Simulation summary

1. cubic diamond (C), Mg-vacancy complex, net magnetization 2 μB (q = -2), 1 μB (q = -3): hybrid DFT (HSE06) (remark: an unsure charge correction; such energies were too low in their lab check) vertical emission energy for radiative electron capture at charge state -2 0.99 eV, vertical photoionization energy for electron emission from charge state -3 1.08 eV, vertical luminescence energy for valence-band hole capture, initial defect charge -3 4.21 eV, vertical photoionization energy for hole emission from charge state -2 4.30 eV
2. H3PO4 attack on a Zr(OH)3-OZr(OH)3 cluster representing ZrO2 with Zr–O bond rupture in aqueous medium, microsolvated by 6 extra waters, 1 mol/L etchant, metal binds the entering ligand first: r²SCAN-D4/SMD//B3LYP-D4 (remark: this method missed its lab check; the metal has fewer neighbors than in many solids, so may react far more easily than its film; the metal may hold too few waters; ωB97M-V's barriers on metals are below measured ones; forms with a further bridge, which can be much lower, were left out) Gibbs free energy barrier at 25 °C (largest rise from the reactants or any preceding minimum, including off-path minima) 57.9 kJ/mol, lg(k/s⁻¹) per bond from Eyring theory at 25 °C and c(etchant) = 1 mol/L 2.6
3. alpha-BeO, Cd incorporated on the Be sublattice: G0W0@r²SCAN + r²SCAN relaxation energies (remark: a charge may not be stable; the host's gap may be too narrow; not converged with the cell's size; not checked against measurements) (−/0) level relative to the valence band maximum 9.00 eV, (2−/−) level relative to the valence band maximum 9.06 eV
4. WC in P-6m2, Ir incorporated on the C sublattice: RPBE on r²SCAN geometries (remark: not checked against measurements) solution energy of Ir relative to bulk Ir and diamond 7.76 eV
5. bare m-HfO2(-111) surface, O atom (in C11H10Co2O5; bonded to C; one of 3 alike) of the adsorbed product of the step CCTBA → CO* + C11H10Co2O5* (CCTBA dissociates at its Co-C bond), 0.76 nm⁻² coverage: r²SCAN ΔSCF on r²SCAN+rVV10 geometries (remark: not checked against measurements; the product may have lower forms) initial-state part of the O 1s shift (relative to O bonded to C in gaseous CCTBA) 0.26 eV
6. Si2CN4 in Aea2, Re on C's site: DD-RSH-CAM (remark: a charge may not be stable; the carriers may be the host's own; a further charge may be stable) lowest stable net charge -5 e
7. aqueous-phase ligand exchange between [NbO(C2O4)(OH)(H2O)2] and C2H2O4 yielding [NbO(C2HO4)(C2O4)(H2O)2] + H2O, ligand, in any protonation state: oxalate: DLPNO-CCSD(T)/CBS//B3LYP-D4 plus ωB97M-V/SMD solvation with no outer waters (remark: not checked against measurements, and ωB97M-V/SMD's mean absolute error on binding constants is 9.3 log units) log K_eq at 25 °C 0.9
8. diffusion of F toward the bulk at the Ni/Si-terminated NiSi(111) surface, axes b < a < c, 1.3 F atoms/nm², from its most stable site on the surface to that up to 2.15 Å deep: BEEF-vdW + harmonic transition-state theory on rescaled rev-vdW-DF2 geometries and vibrations (remark: not checked against measurements; a whole plane shifted sideways, so it may depend on the slab's size; the saddle leads to a state with a displaced host atom) log₁₀ k (T = 200 °C, k in s⁻¹) -24.9, log₁₀ k (T = 300 °C, k in s⁻¹) -18.2, log₁₀ k (T = 400 °C, k in s⁻¹) -13.6
9. amorphous Ga-Zn mixed oxide with a molar Ga-to-Zn ratio of 1:2, O atom (bonded to 4 Zn; 3.37 Å from the defect) at an O vacancy with one H 3.9 Å away (charge -1; as H on metal; the missing O was bonded to 4 Zn; the metals nearest to the vacant site are Zn at 1.6 Å, Zn at 1.8 Å, Zn at 1.9 Å, Zn at 2.1 Å and Zn at 2.9 Å): DFT (r2SCAN) (remark: not checked against measurements; a learned potential made the glass; it may ionize in a larger cell; metals trap two of the electrons, and in HSE06 such forms are almost never as stable as charge +1; without the cell's charged background, about 0.2 eV higher per unit of positive charge; with the core hole its sign may differ) O 1s binding energy shift in the initial-state approximation, relative to the O mean in the pristine film -0.17 eV, ΔE_B(O 1s, initial state) with respect to the same site in the defect-free cell 0.02 eV
10. c-BN, pair made of Mg incorporated on the B sublattice and Be incorporated on the B sublattice, charge -1, spin 1/2, about Cs symmetry, nucleus: N with 2 B at 1.49 Å, 1 Be at 1.64 Å and 1 Mg at 1.85 Å, with the most spin: PBEsol on HSE06 geometries isotropic hyperfine parameter A_iso of ¹⁴N 16.8 MHz, ¹⁴N anisotropic hyperfine constant b (A∥ = a + 2b) 22.1 MHz, e²Qq/h (¹⁴N) 1.48 MHz, local spin population from Voronoi analysis 0.400 electrons
11. WSi2 in I4/mmm, Re diffusing by the vacancy mechanism, W-site substitutional–vacancy pair, vacancy also on the W site: PBEsol on r²SCAN geometries (remark: not checked against measurements; a structure wasn't relaxed in its final electronic state; an upper bound; activation energies built on it missed their lab check) migration energy in the (001) plane 6.95 eV, E_m (3D), upper bound 9.72 eV, highest saddle-point energy for solute jumps, relative to the most stable solute–vacancy pair 6.59 eV
12. cubic Y2O3, vacant Y site, 6-fold O-coordinated Y site, mean distance 2.28 Å, total magnetic moment 0 μB for q = -1 and 1 μB for q = -2, metastable configuration for q = -1: hybrid DFT (HSE06) (remark: one charge is never the lowest (negative U); a lower electronic state was found; one charge would lose its carrier to a band; such values missed their lab check) Franck–Condon relaxation energy in charge state -1 after a vertical transition from charge state -2 0.61 eV, S_HR in charge state -1, from the geometry of charge state -2 18, effective vibrational energy ħΩ of the charge -1 state along the -1/-2 configuration coordinate 22 meV, Franck–Condon relaxation energy in charge state -2 after a vertical transition from charge state -1 0.87 eV, S_HR in charge state -2, from the geometry of charge state -1 22, effective vibrational energy ħΩ of the charge -2 state along the -1/-2 configuration coordinate 33 meV
13. wurtzite GaN in P63mc, Al on Ga's site next to Li on Ga's site, net spin 2 μB at charge 0 and 1 μB at charge -1: hybrid DFT (HSE06) ΔQ in the one-dimensional configuration coordinate diagram (0/-1) 1.73 amu^½ Å, largest atomic displacement between the 0 and -1 charge states 0.16 angstrom
14. diffusion of hafnium along the Σ3 (111)[1-10] symmetrical tilt grain boundary in face-centered cubic copper: DFT (r2SCAN) (remark: this method missed its lab check) relative energy of substitutional Hf, referenced to the most stable Hf state there 0.00 eV, ΔE(Hf_Cu–V_Cu) vs. the lowest-energy Hf configuration there 0.91 eV
15. the gas-phase ligand exchange SiH2Br2 + AlH3 → SiH3Br + AlH2Br: CCSD(T)//ωB97X-D3(BJ) (remark: not checked against measurements; its basis overbinds saddles with such heavy atoms, so the barrier is probably too low) ΔH‡(298 K) relative to separated reactants on the singlet surface 2.2 kJ/mol
16. amorphous Ga-Zn mixed oxide with a molar Ga-to-Zn ratio of 1:5, Zn atom (bonded to 4 O; 3.87 Å from the defect) at an O vacancy (charge +2; the missing O was bonded to 1 Ga and 3 Zn; nearest metals Ga at 2.0 Å, Zn at 2.1 Å, Zn at 2.6 Å, Zn at 2.7 Å and Ga at 3.2 Å): LAK on r²SCAN geometries (remark: such values missed their lab check; a learned potential made the glass) ⁶⁷Zn quadrupole coupling C_Q (eQV_zz/h) 27.2 MHz
17. Zn2SnO4 (P4122) with Hf/(Hf+Zn) = 3.12% (7.7×10²⁰ cm⁻³), neutral dopant in a periodic supercell, site coordinated by 6 O, undoped r2SCAN lattice parameters, without SOC: LAK on r²SCAN geometries (remark: not checked against measurements) Fermi level relative to the conduction band minimum of the undoped host at the same electron concentration with a jellium background 1.366 eV
18. clean Si(111)-2×2 with adatoms, reaction Si2Cl6(g) → Si2Cl5* + Cl* (dissociative adsorption; Si2Cl5 goes to the Si rest atom and Cl to the Si adatom) at an adatom and the nearest rest atom (bare Si and bare Si), 1.54 nm² cell: transition-state theory on rev-vdW-DF2//r²SCAN+rVV10 (remark: r2SCAN+rVV10 missed its lab check on barriers) log10 k (s⁻¹) for barrier crossing from the adsorbed state, 800 °C 10.9, log10 k (s⁻¹) for barrier crossing from the adsorbed state, 1000 °C 11.1
19. monoclinic ZrO2 in P21/c, Pt on Zr's site, net spin 0 μB at charge 0 and 1 μB at charge -1: hybrid DFT (HSE06) (remark: one charge is never the lowest (negative U); the host also self-traps holes; such energies were too low in their lab check) vertical luminescence energy for valence-band hole capture, initial defect charge -1 1.83 eV, vertical photoionization energy for hole emission from charge state 0 4.73 eV
20. hexagonal GeO2, pair made of N incorporated on the O sublattice and N incorporated on the O sublattice, charge 0, atom: Ge with 3 O at 1.75 to 1.77 Å and 1 N at 1.85 Å, 1.9 Å from the defect: PBEsol ΔSCF on r²SCAN geometries (remark: such values missed their lab check) Ge 2p core-level binding energy shift from the defect-free crystal 0.00 eV
21. Sb_Ni in a-Ni50Ta50, mean of the per-site values: DFT (r2SCAN) (remark: not checked against measurements; a learned potential made the glass; some hops end in hardly any well; only 2 sites gave a value; sites were chosen for an easy hop of the host's atom) migration barrier into a neighboring Ni vacancy 1.40 eV
22. θ-Al2O3, pair made of Si incorporated on the Al sublattice and N incorporated on the O sublattice, ground-state configuration in each charge state: DD-r²SCAN (remark: the supercell may bias an open shell's anisotropy; not checked against measurements) algebraically smallest eigenvalue of P_ij, the elastic dipole tensor, in the +1 charge state with E_F at the valence-band edge (positive if the crystal expands) -4.3 eV, middle eigenvalue of the elastic dipole tensor, charge state +1, E_F at the valence band maximum (positive for lattice expansion) 2.3 eV, largest eigenvalue of the defect force-dipole tensor at charge +1, with the Fermi level at the valence band edge (positive when the defect expands the lattice) 2.7 eV
23. AlN in P63mc, ordered alloy with Bi on 1 of 8 N sites, wurtzite structure, neutral Al8N7Bi cell of symmetry P3m1, in tension along [0001], other stresses relaxed: DFT (r2SCAN) shortest interatomic distance d(Al–N) at the highest stress for pairs that were neighbours before straining 1.9 angstrom, max. Al-N interatomic distance at max. stress (zero-strain neighbor list) 2.40 angstrom, shortest interatomic distance d(Al–Bi) at the highest stress for pairs that were neighbours before straining 2.46 angstrom, max. Al-Bi interatomic distance at max. stress (zero-strain neighbor list) 2.59 angstrom
24. GB diffusion of Th in fcc Ir, Σ9 (221)[1-10] symmetric tilt boundary: DFT (r2SCAN) (remark: this method missed its lab check) relative energy of substitutional Th, referenced to the most stable Th state there 1.10 eV, ΔE(Th_Ir–V_Ir) vs. the lowest-energy Th configuration there 0.00 eV
25. a shorted capacitor of polar (Pca21) Hf0.5Zr0.5O2 (001) between O-ended RuO2(100) electrodes, 8 cation planes thick, ordered alloy, rutile RuO2 strained to fit the film, abrupt single-domain model, polarization counted from cubic fluorite, with 1/2 O removed and 1/2 F added for each outermost cation at its top interface, polarized toward the top interface, planes counted from the interface that the polarization points away from: r²SCAN+rVV10 (remark: not checked against measurements; an electrode reconstructed) Fermi-level density of states of cation layer 1 0.058 per eV per cation, Fermi-level density of states of cation layer 2 0.0034 per eV per cation, Fermi-level density of states of cation layer 3 0.00044 per eV per cation, Fermi-level density of states of cation layer 4 3.1e-05 per eV per cation, Fermi-level density of states of cation layer 5 9.2e-06 per eV per cation, Fermi-level density of states of cation layer 6 9e-05 per eV per cation
26. amorphous Ga-Zn oxide (Ga:Zn = 1:1), Ga atom (bonded to 4 O at 1.81 to 1.95 Å) (the lower in coupling of 2 such), defect-free, quenched sample 5: LAK on r²SCAN geometries (remark: such values missed their lab check; a learned potential made the glass) quadrupole interaction constant C_Q of the ⁷¹Ga nucleus -17.8 MHz
27. isolated Bi atom adsorbed on the basal plane of single-layer 1T-SnS2: DFT (PBEsol) (remark: the same calculation in r2SCAN+rVV10 missed its lab check on barriers) hopping diffusion barrier E_hop along the lowest-barrier direction 0.523 eV
28. amorphous In-Ga-Zn oxide (In:Ga:Zn = 1:4:1), 11 O atoms (those within 4 Å of the defect) at interstitial H (charge -1; as H on metal; nearest metals In at 1.7 Å, Ga at 2.6 Å, In at 2.7 Å, Ga at 2.8 Å and Zn at 2.8 Å): DFT (r2SCAN) (remark: not checked against measurements; a learned potential made the glass; usually not the lowest form at this charge; without the cell's charged background, about 0.2 eV higher per unit of positive charge) average initial-state O 1s core-level binding energy shift relative to the same atoms in the defect-free structure -0.25 eV
29. amorphous 10:1:1 indium-gallium-zinc oxide, O atom (bonded to 2 In and 1 Ga; 3.33 Å from the defect) at an O vacancy (charge 0; the missing O was bonded to 2 In and 1 Ga; nearest metals In at 1.7 Å, Ga at 1.8 Å, In at 2.6 Å, Zn at 3.7 Å and Ga at 3.8 Å): DFT (r2SCAN) (remark: such values missed their lab check; a learned potential made the glass) NQCC C_Q for ¹⁷O 4.88 MHz, electric field gradient asymmetry parameter 0.59
30. 4H-SiC, pair made of interstitial F and Sc incorporated on the Si sublattice, 4H polytype, charge -1, spin 1/2, on the quasi-cubic site of Si, about C1 symmetry, nucleus: Si with 4 C at 1.87 to 1.89 Å, 4.38 Å from the atom with the most spin: r²SCAN on HSE06 geometries (remark: this charge is never the stable one) local spin population from Voronoi analysis 0.017 electrons
31. intermediate of the gas-phase ligand exchange Cu(dmap)2 + AlH(CH3)2 → CuH(dmap) + Al(dmap)(CH3)2, doublet, with both the old and the new bonds; dmap: 1-dimethylamino-2-propoxide: ωB97X-D3(BJ) r_Cu–O (bond cleaved in the reaction) 2.03 angstrom, MBO(Cu–O) for the bond broken during the reaction 0.69, r_Al–H (bond cleaved in the reaction) 1.71 angstrom, MBO(Al–H) for the bond broken during the reaction 0.56, separation of the copper and hydrogen atoms between which the reaction forms a bond 1.75 angstrom, Mayer bond order of the new Cu–H bond made by the reaction 0.42
32. interstitial H in amorphous Sn-Zn oxide (Sn:Zn = 1:1), mean over samples: HSE06 + transition-state theory with r²SCAN prefactors (remark: a learned potential made the glass; the activation energy is too high, to judge by measurements on In-Ga-Zn oxides) log₁₀(D / cm² s⁻¹) at 100 °C for E_F = E_CBM, including trapping at q = -1 -17.5, log₁₀(D / cm² s⁻¹) at 200 °C for E_F = E_CBM, including trapping at q = -1 -14.2, log₁₀(D / cm² s⁻¹) at 300 °C for E_F = E_CBM, including trapping at q = -1 -12.0, log₁₀(D / cm² s⁻¹) at 400 °C for E_F = E_CBM, including trapping at q = -1 -10.5